Simulation summary

| Crystal | Symmetry | System | Theory | Result |
|---|---|---|---|---|
| Ru2RhCo3Al6 | Pm | - | PBEsol | density of states within about 0.4 eV of the Fermi level 0.463 states/eV per atom |
| monoclinic In4Ga2Te3Se3 | Cm | Sb_Te defect (next to 2 Ga and 1 In), 1 in every 9 substituted | r²SCAN+D3(BJ) | lattice constant a 20.55 Å; lattice constant b 4.103 Å; lattice constant c 9.636 Å; mean distance from the doped site to its 3 nearest neighbours 2.651 Å; change in volume per atom -0.746 % |
| tetragonal MnNi2Ga3(110) surface | P4/mmm | 5.8 Å slab | PBEsol+DMFT | largest lasting moment of a d shell in the paramagnet 3.650 μB; largest instantaneous moment of a d shell 3.770 μB |
| cubic GdP | Fm-3m | - | PBEsol | volume 23 Å³ per atom |